DFT-r2SCAN predicts that rhombohedral Ca2Hf7O16 (space group R-3, #148) (gap: HSE06, wavelength: 589, thickness: 500) has a calculated Kane energy parameter of the lowest vertical band-to-band transition of 0.00 eV.